HSE06 predicts that Zr6CrSb2 in P-62m, no. 189 has a formation energy of -0.40 eV/atom. PET-OMat-S (machine-learned potential) gives Hf4CrFe3 in P4/mmm, no. 123 a shear modulus (Hill average) of 76.24 GPa, a Young's modulus (Hill average) of 195.8 GPa, an elastic constant C11 of 288.3 GPa, an elastic constant C12 of 82.22 GPa, an elastic constant C13 of 85.30 GPa and an elastic constant C33 of 277.6 GPa. MACE-MPA-0 (machine-learned potential) gives CsCl-type RuAl (+0.8% biaxial strain in the (110) plane) an energy relative to the unstrained cell of 2.044 meV/atom and a mean in-plane stress, positive in tension of 2.949 GPa. TPSSh gives wurtzite ZnO in P63mc (+2.25% shear strain between [11-20] and [1-100]) a calculated smallest direct gap of 1.693 eV. Measurements on unstrained ZnO (P63mc) find a band gap of 3.37 eV (300 K). PBEsol predicts that NiBr2 in Pa-3, no. 205 (remark: not the ground state; doubtful) has a Poisson's ratio (Hill average) of 0.379, a longitudinal speed of sound in a polycrystal of 4.008 km/s, a transverse speed of sound in a polycrystal of 1.769 km/s and an elastic Debye temperature of 222.4 K. r²SCAN predicts that MgNi2Si2 in Cmcm, no. 63 has a volume of 13.9 Å³/atom. PBEsol predicts that Mn5V3 in Cmmm (on the lattice of Mo5V3) (remark: doubtful) has a density of states within about 0.2 eV of the Fermi level of 0.979 states/eV per atom, a spin polarisation near the Fermi level of -32.34 % and a largest spin moment on one atom of 3.013 μB. HSE06 predicts that Rh2CoNiAl4 in R-3m, no. 166 (on the lattice of Rh2CoPtAl4) has a magnetic moment of 0.26 μB/atom. PBEsol predicts that Mo2Co5NiAl4 in I4/mmm, no. 139 has a formation energy of -0.41 eV/atom. PET-MAD-S 1.6 (machine-learned potential) gives Fr2KInCl6 in Fm-3m a volume of 32.8 Å³/atom. AM05 gives NiCu2Al4 in Cmmm, no. 65 (on the lattice of IrCu2Al4) a density of states within about 0.2 eV of the Fermi level of 0.204 states/eV per atom. PBEsol gives CaPtSb2 in P4/nmm, no. 129 a formation energy of -0.68 eV/atom. GW (G₀W₀@PBEsol) gives MoS2 in P-6m2 (at 2 GPa) a calculated smallest direct gap of 2.136 eV and a median energy of the optical transitions of 4.651 eV. PBEsol+DMFT predicts that ZrNi4In in F-43m, no. 216 has a largest lasting moment of a d shell in the paramagnet of 0.090 μB, a largest instantaneous moment of a d shell of 1.020 μB and a mass enhancement of the quasiparticles of 1.412. HSE06 gives MnMoAs2 in Pmn21, no. 31 (spins up-down-up-down) a calculated band gap of 0.00 eV. WC gives MgCu2SiSSe3 in Cm (+0.8% biaxial strain in the (001) plane) a calculated band gap of 1.07 eV.